DFT results

Calculations on the Si vacancy on the Si termination of C11b-phase WSi<sub>2</sub>(112) (top atoms rearranged into the most stable geometry found in the bulk-terminated surface cell) with DFT-PBEsol (remark: the same calculation in r2SCAN missed its lab check on pure metals' adatoms; may depend on the cell's size; this form of the face wouldn't be stable in equilibrium; may not be converged with the cell's size) yield an E<sub>a</sub> of diffusion ∥ [11-1], formation energy included, stoichiometric crystal at 300 °C of 1.91 eV and an Arrhenius activation energy for diffusion (formation + migration) at right angles to [11-1], stoichiometric material at 300 °C of 1.14 eV.